Simulation summary

According to PBEsol ΔSCF on r2SCAN+rVV10 geometries, a surface Ti atom (bonded to 5 O, and to O of the adsorbate; 1.3 Å below the adsorbate-free surface's top heavy atom; one of 2 alike) beside reacted acetic acid (split into C2H3O2 (on Ti) and H (on O)) on pristine rutile TiO2(110) (surface coverage 0.87 nm⁻²) (remark: its calibration, in a metal, may not carry over; other products may be lower; less sure, as electrons probably drifted into a level that the hole pulls down; less sure for a transition metal in a compound) has a core-level Ti 2p3/2 binding energy (from the vacuum level of the adsorbate-free surface, calibrated to one measured line) of 463.48 eV.
According to rev-vdW-DF2, the band of the Si-Ge stretch of GeH3 bonded to Si (mixed with the motion of the slab's own bonds; 2 modes per cell) at the reacting site after the step Ge2H6(g) → GeH3* + GeH3* (at the two atoms of one dimer (bare Si and bare Si)) on otherwise hydrogen-passivated Si0.5Ge0.5(001)-2×1 surface (2.5 nm² per periodic cell) (remark: not checked against measurements; the product may have lower forms) has an infrared intensity (per cell, field normal to the surface) of 0.0 km/mol.
According to r2SCAN molecular dynamics, one impact of a neutral 50 eV Ar atom on rearranged form of amorphous Al2O3 with F (incident along the normal, aimed at a point 0.1 Å from the highest atom, which is F, on a line that passes 0.07 Å from F 1.3 Å above the top and 0.98 Å from Al at the top, slab at 0 K) (remark: one trajectory, not a mean; a learned potential made the glass) has a greatest recoil energy of any of the slab's F atoms of 33.71 eV.
At the ωB97M-V/SMD//B3LYP-D4 level, the cleavage of the Si-C bond of Si(OH)3-CF3 by water in aqueous solution, with Si(OH)3-CF3 as a cluster model of a low-k film as made or after a plasma (model with 3 extra explicit waters, reacting associatively in pure water) (remark: this method missed its lab check) shows a gas-phase electronic part of the Gibbs energy barrier at 25 °C of 62.7 kJ/mol, a continuum solvation part of the Gibbs energy barrier at 25 °C of -27.8 kJ/mol, a zero-point part of the Gibbs energy barrier at 25 °C of 8.8 kJ/mol, a thermal enthalpy part of the Gibbs energy barrier at 25 °C of -3.9 kJ/mol and an entropic (-TΔS) part of the Gibbs energy barrier at 25 °C of 51.9 kJ/mol.
According to RPBE, diffusion of the interstitial F in bulk fluorite CoSi2 (remark: not checked against measurements; some host atoms leave their sites in the lowest form) has a migration barrier of 1.36 eV.
According to rev-vdW-DF2, the band of the Si-H stretch of SiH3 bonded to C (the lower in wavenumber of 2 such; 2 modes per cell) at the reacting site after the step SiH4(g) → SiH3* + H* (at the two atoms of one dimer (bare Si and bare C)) on clean Si(001)-2×1 (2.4 nm² cell) (remark: another conformer than in r2SCAN+rVV10; the product may have lower forms) has a harmonic wavenumber (intensity-weighted mean) of 2115 cm-1.
According to HSE06, a fluorine–zirconium defect pair (F_O–Zr_La) in hexagonal La2O3 (charge +1, spin 1/2, on the O site with 6 La at a mean 2.73 Å, about C1 symmetry, nucleus: Zr with 5 O at 2.06 to 2.16 Å, part of the defect and with the most spin) (remark: hardly checked against measurements for such a metal; the orbital term is left out, and may be large; the isotropic part lacks core polarization) has an axial ⁹¹Zr hyperfine coupling b (A∥ = a + 2b) of -7.14 MHz.
According to optB88-vdW//rev-vdW-DF2, H elimination from cyclo[CH2CH2CH2CHCHCH]* on Pt(111) to give chd* + H* (chd: 1,3-cyclohexadiene) (remark: not checked against measurements) has a reaction energy (each species adsorbed separately) of -0.03 eV.
At the rev-vdW-DF2//r2SCAN+rVV10 level, the etch step (*Ge)2(*GeH)Ge(SH) + HF(g) → (*Ge)2(*GeH)GeF + H2S(g) (HF replacing SH) on Ge(100)-(2×1), with one SH and one H on each dimer, and every SH on the same side of the row (at the Ge that starts bonded to S at 2.27, Ge at 2.45, Ge at 2.46 and Ge at 2.51 Å, whose 2.27 Å bond breaks, 1.28 nm² cell) (remark: r2SCAN+rVV10 missed its lab check on barriers) shows an activation barrier (from the adsorbed state) of 1.03 eV, a transition-state energy (relative to the separated reactants) of 0.58 eV and a reverse barrier (from the adsorbed products) of 0.65 eV.
At the r2SCAN+rVV10 level, a bilayer of HfSSe (Se-Hf-S from the bottom) on HfSe2 with its upper layer shifted 5/6 of the cell's long diagonal from AbC CbA stacking (sites lettered from the bottom, anions in capitals, strained to a common lattice, AbC AcB is at 1/3) (remark: not checked against measurements) shows an energy relative to AbC AcB stacking of 41.94 meV per unit cell, an interlayer spacing between the facing atomic planes of 3.500 Å and an electrostatic potential step (vacuum above minus below) of 58.0 mV.
At the PBEsol (partly with r2SCAN force constants) + T-matrix level, platinum replacing silicon (Pt_Si) in 4H-SiC (hexagonal Si position in the 4H lattice, charge q = -1, 3 unpaired e⁻) (remark: not checked against measurements; the defect's scattering is probably a little low; a charged defect's resonance can depend on the cell's size; leaves out scattering by the defect's spin or reorientation; from a small supercell, whose images affect the defect strongly) shows a lowest resonant phonon-scattering frequency (sharp or broad, from the scattering phase shifts) of 2.8 THz.
At the harmonic transition-state theory on RPBE//rev-vdW-DF2 level, P loss from adsorbed Mo(NH3)P(PF3) to give Mo(NH3)(PF3)* and P* on β-Mo2N(001) with Mo/N termination shows a log10 of the forward rate constant in s⁻¹ (200 °C) of 6.9, a log10 of the forward rate constant in s⁻¹ (300 °C) of 8.0, a log10 of the forward rate constant in s⁻¹ (400 °C) of 8.7 and a log10 of the backward rate constant in s⁻¹ (300 °C, per site at unit coverages) of 10.0.
According to PBE0-D3(BJ)/SMD//B3LYP-D4, the Ge-O hydrolysis step in acidic wet etching of GeO2 (modeled by the Ge(OH)3-OGe(OH)3 cluster) with aqueous H3O⁺ (no extra explicit H2O, [etchant] = 1 M, associative mechanism) (remark: this method missed its lab check; with so few waters the separated reactants lie too high, so the etchant seems too reactive) has a Gibbs energy of the reactant complex relative to the separated reactants (25 °C) of -30.1 kJ/mol, a Gibbs energy of the first transition state relative to the separated reactants (Ge-O forms and H transfer, 25 °C) of 36.2 kJ/mol, a Gibbs energy of the intermediate relative to the separated reactants (adduct, 25 °C) of -0.6 kJ/mol, a Gibbs energy of the second transition state relative to the separated reactants (Ge-O breaks, 25 °C) of 29.9 kJ/mol and a Gibbs energy of the product complex relative to the separated reactants (25 °C) of 1.3 kJ/mol.
At the HSE06 on r2SCAN geometries level, an O atom (bonded to 3 Ga; 2.80 Å from the defect) at interstitial H (charge -1; as a hydroxyl; nearest metals Ga at 2.3 Å, Ga at 2.4 Å, Ga at 2.6 Å, Ga at 2.7 Å and Ga at 2.8 Å) in amorphous In-Ga-Zn oxide (In:Ga:Zn = 1:4:1) (remark: such values missed their lab check; a learned potential made the glass; metals trap two of the electrons, and in HSE06 such forms are almost never as stable as charge +1; includes a lasting rearrangement of the glass) shows a quadrupole coupling C_Q of ¹⁷O of 3.19 MHz.
At the PBE0-D3(BJ)//ωB97X-D3(BJ) level, the protonolysis reaction GeH3NH2(g) + NH3(g) → GeH2(NH2)2(g) + H2(g) (remark: the same calculation in ωB97M-V missed its lab check on activation energies) shows an activation enthalpy at 298 K (from separated reactants, singlet path) of 164.4 kJ/mol.
At the r2SCAN level, a Zn atom (neighbours O at 1.93, 2.02, 2.02 and 2.27 Å; H at 1.88 Å; nearest metal Zn at 2.96 Å; 1.88 Å from the defect) at an O vacancy with one H 2.3 Å away (charge 0; as H on metal; the missing O was bonded to 1 Ga and 2 Zn; the metals nearest to the vacant site are Ga at 1.6 Å, Zn at 2.0 Å, Zn at 2.7 Å, Ga at 3.0 Å and Ga at 3.7 Å) in low-density non-crystalline InGaZnO4 (mass density 5.53 g/cm³) (remark: not checked against measurements; a learned potential made the glass; the structure isn't a minimum in HSE06; it may ionize in a larger cell; the isotropic part lacks core polarization; this form is never the stable one in HSE06) shows an isotropic ⁶⁷Zn hyperfine coupling of 15.8 MHz, a principal ⁶⁷Zn hyperfine value (smallest in size) of 11.2 MHz, a principal ⁶⁷Zn hyperfine value (middle in size) of 14.4 MHz and a principal ⁶⁷Zn hyperfine value (largest in size) of 21.7 MHz.